Calculated properties

We ran AM05 on PbAl2ZrO6 in P4/mmm, No. 123 and found that its conduction-band effective mass is 0.69 mₑ.
We ran DFT (PBEsol) on Mn2SnAl in P4/mmm, No. 123 and found that its E_form is 0.1 eV per atom.
When Cd4Hf3SnO12 in P-1 is calculated with DFT (r2SCAN), the a is 5.496 Å, the cell length b is 5.650 Å, the c is 7.948 Å, the density is 8.718 g/cm³, the average nearest-neighbor distance ⟨d_NN⟩ is 2.111 Å and the minimum distance from O to its nearest neighbors is 2.063 Å.
We ran rVV10 on C2N2S in Pbca, No. 61 (+1% biaxial strain in the (100) plane) and found that its energy relative to the unstrained structure is 0.244 meV/atom and its half-trace of the in-plane stress tensor (compression negative) is 0.224 GPa.
When Mo3VS3Se5 in P3m1 is calculated with GAM, the average DOS within approximately ±0.4 eV of the Fermi level is 0.253 states/eV per atom, the spin polarisation near the Fermi level is -19.98 % and the largest local spin magnetic moment μ_spin is 1.029 μB.
We ran DFT (LDA) on CoCu5Pd3 in Imm2 (at 5 GPa) and found that its average DOS within approximately ±0.2 eV of the Fermi level is 0.941 states/eV per atom, its spin polarisation near the Fermi level is -66.22 % and its largest local spin magnetic moment μ_spin is 1.677 μB.
When Cs2LiCrH6 in P-3m1, No. 164 (spins alternating (10-11) planes) is calculated with vdW-DF2, the net magnetic moment μ is 0.0 μB per atom.
We ran MS1 on ZrTa5C4 in P3m1, No. 156 and found that its computed bandgap energy is 0.0 eV.
We ran DFT (r2SCAN) on CoPtFe5 in R3m, No. 160 and found that its E_form is 0.0 eV per atom.
We ran hybrid DFT (HSE06) on CoCu2Ni2 in I4mm and found that its average DOS within approximately ±0.2 eV of the Fermi level is 0.386 states/eV per atom, its spin polarisation near the Fermi level is -43.57 % and its largest local spin magnetic moment μ_spin is 2.154 μB.
When TiBrI2 in Ama2 is calculated with vdW-DF-cx, the computed bandgap energy is 0.0 eV.
We ran hybrid DFT (HSE06) on Li2CoCrO4 in C2/m, No. 12 (+1% uniaxial strain along [001]) and found that its net magnetic moment μ is 0.0 μB per atom.
When C18H10F2N2 in P2_1/c, No. 14 is calculated with HSE06+D3 (remark: doubtful), the hole effective mass m_h* harmonically averaged over directions is 6.225 mₑ.
We ran M08-HX on Sr2TeSe2 in I4/mmm, No. 139 (at 3 GPa) and found that its computed minimum vertical band gap is 4.518 eV.
We ran SevenNet-0 (machine-learned potential) on AuCu3-type uranium trialuminide (+0.75% uniaxial strain along [001]) (remark: not the ground state) and found that its energy relative to the unstrained structure is 0.264 meV/atom and its uniaxial tensile stress (negative in compression) is 0.586 GPa.
When Ruddlesden-Popper Sr2TiO4 in I4/mmm (+3% uniaxial strain along [110]) is calculated with DFT (PBEsol) (remark: doubtful), the hole effective mass m_h* harmonically averaged over directions is 1.512 mₑ.
When ScGaAlN3 in P3m1, No. 156 (+3.6% shear strain between [0001] and [11-20]) is calculated with hybrid DFT (HSE06), the computed bandgap energy is 2.5 eV.
We ran HSEsol on AcCd2BiO6 in R3 (-2.4% biaxial strain in the (0001) plane) and found that its computed minimum vertical band gap is 2.351 eV.
We ran PBEsol+DMFT on RuZr2N in Immm, No. 71 and found that its maximum long-time d-shell magnetic moment in the paramagnetic phase is 0.133 μB, its maximum instantaneous local moment of a d shell is 1.530 μB and its ratio of the quasiparticle effective mass to the band mass is 1.077.
We ran DFT (r2SCAN) on La9Co2NiBi3 in P-3m1, No. 164 (+2.4% uniaxial strain along [1-100]) and found that its mean strain normal to the load axis is -0.714 %.
We ran DFT (r2SCAN) on SnPb2STe2 in Imm2, No. 44 and found that its density is 7.216 g/cm³, its average nearest-neighbor distance ⟨d_NN⟩ is 3.040 Å, its a is 4.435 Å, its cell length b is 6.317 Å, its c is 13.48 Å and its average distance from the Pb site to its 6 nearest neighbors is 3.194 Å.
We ran DFT (r2SCAN) on La2Cu2PbSn in P-6m2, No. 187 (-1.6% biaxial strain in the (0001) plane) and found that its cell volume per atom is 25 Å³/atom.
We ran DFT (r2SCAN) on VCoNiSi3 in R3m, No. 160 (+2.25% uniaxial strain along [1-100]) and found that its cell volume per atom is 13 Å³/atom.
When TiNi3 in P6_3/mmc, No. 194 is calculated with PET-OMat-S (machine-learned potential), the cell volume per atom is 12 Å³/atom.